Computed values

| Crystal | Symmetry | Method | Bulk modulus [GPa] |
|---|---|---|---|
| tetragonal copper rhodium tin sulfide CuRhSnS4 | P4122, #91 | r2SCAN | 97 |
| hexagonal intermetallic ZrBe2 | P6/mmm, #191 | r2SCAN | 123 |
| trigonal gallium aluminum nitride GaAlN2 | P3m1, #156 | r²SCAN+rVV10 | 207 |
| monoclinic Ag2CdSe3SiTe | Cm, #8 | r²SCAN+rVV10 | 48 |
| LiSi2P3 | Cmc21 | r²SCAN+rVV10 | 71 |
| CuPt-ordered AsIn2Sb | - | r2SCAN | 49 |
| monoclinic GeO8S2 | C2/c, #15 | r²SCAN+rVV10 | 20 |
| trigonal intermetallic Nb3W2Mo4 | P-3m1, #164 | r2SCAN | 251 |
| orthorhombic scandium indium selenide ScInSe3 | Cmc21, #36 | r²SCAN+rVV10 | 34 |
| YNiGa | Pnma | r²SCAN+rVV10 | 102 |
| monoclinic bismuth rhenium oxide BiRe2O6 | C2/c, #15 | r2SCAN | 163 |
| orthorhombic lanthanum gadolinium oxide La2GdO3 | Immm, #71 | r2SCAN | 139 |